Simulation summary

compound; symmetry; case; theory; remark; result
five-coordinate site of GaF3(01-12); -; "ligand transfer F* + SiCl4 → Cl* + SiFCl3, which hands Cl to a top Ga atom (originally bonded to 5 F; already with 2 Cl in place of as many F), 2.01 nm² cell"; RPBE//r2SCAN+rVV10; not checked against measurements; pre-reaction adsorption energy, negative for a bound state 0.44 eV
monoclinic HfO2; -; V_{O}-Sc_{Hf} pair, charge +2, spin 1/2, on the O site with 3 Hf at a mean 2.08 Å, about C1 symmetry, nucleus: Hf with 7 O at 2.03 to 2.23 Å, 2.19 Å from the atom with the most spin; DD-PBE0 on HSE06 geometries; -; Voronoi atomic spin population ρ -0.009 electrons
amorphous In-Zn oxide (In:Zn = 1:1); -; "O atom (bonded to 3 In and 1 Zn; 3.99 Å from the defect) at interstitial H (charge -1; as a hydroxyl; nearest metals Zn at 2.6 Å, Zn at 2.6 Å, In at 2.7 Å, In at 2.7 Å and Zn at 3.0 Å)"; HSE06 on r2SCAN geometries; "such values missed their lab check; a learned potential made the glass; it may ionize in a larger cell; metals trap two of the electrons, and in HSE06 such forms are almost never as stable as charge +1; includes a lasting rearrangement of the glass; the sign means little, as η is near 1"; C_Q (e²qQ/h) of ¹⁷O 3.33 MHz
non-crystalline In–Ga–Zn oxide with [In]:[Ga]:[Zn] = 3:1:1; -; "Zn atom (neighbours O at 1.89, 1.96 and 2.05 Å; H at 1.61 Å; nearest metal In at 2.93 Å; 1.61 Å from the defect) at interstitial H (charge -1; as H on metal; nearest metals Zn at 1.6 Å, In at 1.9 Å, In at 3.0 Å, In at 3.4 Å and In at 3.5 Å)"; LAK on r2SCAN geometries; "such values missed their lab check; a learned potential made the glass; usually not the lowest form at this charge"; "C_Q (e²qQ/h) of ⁶⁷Zn -24.2 MHz; electric field gradient asymmetry parameter 0.65"
surface reaction CHCHNH_ads → CHCHN_ads + H_ads on CoSi2(110), Co/Si termination; -; -; optB88-vdW//rev-vdW-DF2; not checked against measurements; reaction energy for separately adsorbed reactants and products 0.24 eV
hydroxyl-terminated bixbyite Y2O3(111) with 3.1 bridging OH groups per square nanometer; -; Cl atom (bonded to 3 Y of the surface) of reacted SiMe3Cl (split into C3H9Si (on O) and Cl (on Y)), coverage 0.52 per nm²; HSE06 ΔSCF on r2SCAN+rVV10 geometries; "its lab check passed, but had no case like this; other products may be lower"; binding energy Eb of the chlorine 2p3/2 level with respect to the vacuum level of the surface without adsorbates (calibrated to one measured line) 202.23 eV
rearranged, fluorinated (10-10) surface of wurtzite ZnO with fluorine on it, after adsorbing 0.7 molecules of HF per square nanometer; -; 1.34 nm² cell; r2SCAN+rVV10; a rebuilt layer, which a real surface needn't reach; vacuum potential energy step change from the unmodified surface, relative to the deep-slab potential -0.03 eV
CH3C(CH2)CH3 adsorbed on Al-terminated Ni2Al3(10-11); -; -; detailed balance with unit sticking on rev-vdW-DF2; this method missed its lab check on binding energies; "log10(kd/s⁻¹) for desorption at 200 °C 2.0; log10(kd/s⁻¹) for desorption at 300 °C 4.7; log10(kd/s⁻¹) for desorption at 400 °C 6.6"
non-crystalline In–Ga–Zn oxide with [In]:[Ga]:[Zn] = 3:1:2; -; "In atom (bonded to 5 O; 3.05 Å from the defect) at an O vacancy (charge +2; the missing O was bonded to 2 In and 1 Zn; nearest metals Zn at 2.2 Å, In at 2.6 Å, In at 2.6 Å, Zn at 2.9 Å and In at 3.1 Å)"; HSE06 on r2SCAN geometries; "such values missed their lab check, which had only other elements; a learned potential made the glass"; ¹¹⁵In NQCC (C_Q) 216 MHz
Ru(EtCp)2 adsorbed on bare In0.5Ga0.5As(110); -; coverage 0.51 per nm², intact; r2SCAN+rVV10; "this method missed its lab check; the alloy is an ordered stand-in"; adsorption energy, defined as E(adsorbate/surface) − E(surface) − E(free adsorbate) -1.01 eV
GaN; P6_3mc, #186; ordered alloy with B on 1 of 8 Ga sites, wurtzite structure, neutral Ga7BN8 cell of symmetry P3m1, in tension along [0001], other stresses relaxed; r2SCAN; -; "volume strain εV in tension at ε = 1% 0.6 %; volume strain εV in tension at ε = 2.5% 1.6 %; volume strain εV in tension at ε = 5% 3.3 %; volume strain εV in tension at ε = 6.2% 4.2 %; volume strain εV in tension at ε = 7.5% 5.1 %; volume strain εV in tension at ε = 8.1% 5.6 %"
gaseous Sc(NH2)(OEt)2; -; name: amidodiethoxoscandium; binary-encounter-Bethe (BEB) theory on Hartree-Fock orbitals with an ωB97M-V threshold; not checked against measurements; "peak electron-impact total ionization cross section (TICS) 19.7 Å²; electron energy at the ionization cross section maximum 81 eV"
H_i near the SiO2/Si(001) interface in model 2; -; 1.1 Å into the Si from interface 1, bonded to 2 Si at charge +1, bonded to 1 Si at charge -1; r2SCAN; "one site in one model; shallow levels aren't counted; includes a wider rearrangement of the stack; its depth differs with its charge"; "stable charge state at the Si VBM 1 e; q at EF = E_CBM of Si -1 e"
antiferrodistortive SrTiO3; -; point defect Mo_{Ti}, charge +1, spin 1/2, about C1 symmetry, nucleus: Mo with 6 O at 1.86 to 2.02 Å, part of the defect and with the most spin; DD-PBE0 on HSE06 geometries; "transition-metal guests' couplings missed their lab check; some of the distortion may be the host's own; the orbital term is left out, and may be large"; "isotropic ⁹⁵Mo hyperfine coupling a 80.2 MHz; molybdenum-95 axial hyperfine coupling b (A∥ = a + 2b) 30.1 MHz"
non-crystalline In–Ga–Zn oxide with [In]:[Ga]:[Zn] = 2:1:3; -; "Zn atom (bonded to 5 O; to 4 O without the defect; 2.41 Å from the defect) at interstitial H (charge +1; as a hydroxyl; nearest metals Ga at 2.2 Å, Zn at 2.4 Å, Zn at 2.6 Å, Ga at 2.9 Å and In at 2.9 Å)"; r2SCAN; "not checked against measurements; a learned potential made the glass; without the cell's charged background, about 0.2 eV higher per unit of positive charge; with the core hole its sign may differ"; "initial-state Zn 1s core-level shift (CLS) from the mean Zn binding energy in the defect-free film 0.23 eV; initial-state Zn 1s core-level shift (CLS) from the same atom's binding energy in the pristine structure 0.24 eV"
W; Pm-3n; A15 structure, in tension along [100], other stresses relaxed; r2SCAN; past the first instability in r2SCAN; "transverse strain ε_[010] under an applied tensile strain of 30% -5.1 %; transverse strain ε_[010] under an applied tensile strain of 32.5% -5.3 %; transverse strain ε_[010] under an applied tensile strain of 35% -5.6 %; transverse strain ε_[010] under an applied tensile strain of 37.5% -5.8 %; transverse strain ε_[010] under an applied tensile strain of 40% -6.1 %"
N_O defect near the interface between amorphous HfO2 and the amorphous InGa3Zn2O8 beneath it; -; 1.9 Å into the amorphous HfO2 from interface 1, at a site bonded to 3 Hf + 1 Zn; HISS; "one site in one model; one charge is only metastable; includes a wider rearrangement of the stack; the same calculation in HSE06 missed its lab check"; +1/0 trap level above the valence band edge of amorphous InGa3Zn2O8 3.82 eV
Si substituting for Al at the Σ5 (310)[001] symmetric tilt grain boundary in θ-CuAl2; -; 2.2 solute atoms per nm²; r2SCAN + Landauer transport; "this method missed its lab check on pure metals' clean boundaries; may include another fault beside the boundary; may not be converged"; "solute contribution to the specific grain boundary resistance 0.063 fΩ m²; areal resistance 0.565 fΩ m²; ⟨R⟩, average electron reflection probability 34.4 %; Landauer conductance divided by cross-sectional area 0.6075 ×10¹⁵ S/m²"
Si0.5Ge0.5(100)-(2×1) slab with every dimer atom bonded to a single Cl; -; "etch step (*Si)GeCl3 + H(g) → *Si• + GeHCl3(g) (H• breaking the last Ge-Si back bond, from the Ge side; once the site has reacted with 2 Cl2), at a site where one Ge atom starts bonded to Cl at 2.17, Cl at 2.17, Cl at 2.17, Si at 2.52 Å, 1.22 nm² cell"; r2SCAN+rVV10; "includes the strain of a crowded layer; one random arrangement of the alloy"; ZPVE correction to the adsorption energy before reaction 0.03 eV
polar orthorhombic (Pca21) ZrO2 with Eu on 12.5% of the cation sites and compensating vacancies on 3.12% of the O sites; -; stress-free, one quasi-random Zr28Eu4O62 cell; HSE06; "not checked against measurements; a more distorted form of the stress-free polar phase is lower; 4f levels left out"; calculated band gap Eg (counting any defect levels) 5.12 eV
amorphous In-Ga-Zn oxide (In:Ga:Zn = 1:2:1); -; O atom (neighbours Ga at 1.89 Å (which has 5 O), Zn at 2.04 Å (4 O), In at 2.19 Å (6 O), In at 2.32 Å (7 O)), defect-free, quenched sample 7, 1 eV broadening, energy scale calibrated to ZnO's measured peak; r2SCAN with half a core hole; "such values missed their lab check; a learned potential made the glass"; "rising-edge energy at 0.25 Mb in the O K-edge absorption spectrum 531.53 eV; center of gravity of the O K-edge absorption from 528 to 548 eV 538.87 eV; O K-edge XANES peak energy (peak 1 of 4) 536.2 eV; position of the 2nd of 4 oxygen K-edge absorption peaks 538.8 eV; hν at O K-edge XAS peak 3 of 4 541.7 eV; O K-edge NEXAFS peak position (4th of 4) 545.2 eV"
monoclinic ZrO2; -; Y_{Zr}-Ti_{Zr} pair, in its lowest form at each charge; DD-r2SCAN; "the pair may not be bound; the supercell may bias an open shell's anisotropy; not checked against measurements"; "slope of defect formation energy vs. (001) biaxial tensile strain, charge state -2, Fermi level at VBM -127 meV/%; rate of change of formation energy with axial tensile strain, stress applied along [100] only, charge -2, electron chemical potential at the valence band maximum -105 meV/%"
H/4H-SiC(0001) at a coverage of one H on every surface Si site; -; "etch step (*C)SiH3 + *Si-H → *C-*Si + SiH4(g), where the two that stay were already bonded before the step (SiH4 leaving, with a neighbour's H; once the site has reacted with 2 H2), 0.98 nm² cell"; r2SCAN+rVV10; on the hexagonally stacked one of this polytype's two terraces; "calculated pre-reaction bandgap of the thin slab with surface states 2.81 eV; calculated energy gap Eg of the thin slab with its surface states at the transition state 2.22 eV"
orthorhombic PbZrO3; -; point defect Cu_{i}; r2SCAN; this charge state isn't settled; "nearest-neighbour Cu–O distance, charge state -3 2.07 angstrom; nearest-neighbour Cu–O distance, charge state -5 2.10 angstrom"